First-principles data

rev-vdW-DF2 gives the dissociation of adsorbed Mo(NH3)(CO) into adsorbed Mo(NH2)(CO) and H on Mo/N-terminated β-Mo2N(001) a TS N···H distance (bond cleavage) of 1.37 angstrom, an absolute value of the transition-state imaginary frequency, frozen slab of 1178 cm^-1, a q_ads(TS), net Bader charge of -0.67 e and a ZPE correction to the forward barrier of -0.20 eV.